* amorphous In-Ga-Zn oxide (In:Ga:Zn = 5:1:3), H on metal at an O vacancy holding two H (charge +2): r²SCAN (remark: such values missed their lab check, which had only other elements; a learned potential made the glass; some sites include a lasting rearrangement of the glass) site-averaged ²H NMR quadrupolar coupling magnitude C_Q (6 sites) 0.052 MHz, minimum magnitude of the ²H quadrupolar coupling constant C_Q over 6 sites 0.044 MHz, ²H C_Q magnitude (max. of 6 sites) 0.064 MHz, variability (1 SD) in the magnitude of the ²H QCC (C_Q) across 6 sites 0.009 MHz